r2SCAN gives magnesium impurity at the CSL Σ3 (112)[1-10] symmetric tilt boundary in face-centred cubic iridium (solute on the Ir site 0.5 Å away from the interface plane, boundary area of 0.72 nm² per solute atom) (remark: this method missed its lab check) a segregation energy from a substitutional site in bulk Ir (negative if bound) of 0.05 eV.